Calculated properties

[PBEsol] 60 nm P-doped Si (7.5×10²⁰ cm⁻³) on B-doped Si (2×10¹⁸ cm⁻³) after annealing at 1250 °C for 0.0018 s with 0.4 times the interstitial concentration: drive-in length = 3.65 nm, sheet resistance Rs = 80.1 Ω/sq, abruptness at the junction = 0.530 nm/decade, electrically active surface concentration = 41.1 10¹⁹ cm⁻³
[PBEsol] 20 nm of Si with 4.6×10²⁰ cm⁻³ As on 1×10¹⁸ cm⁻³ In, after 0.024 s at 1200 °C: drive-in length = 2.97 nm, sheet resistance Rs = 307 Ω/sq, abruptness at the junction = 0.439 nm/decade, electrically active surface concentration = 19.5 10¹⁹ cm⁻³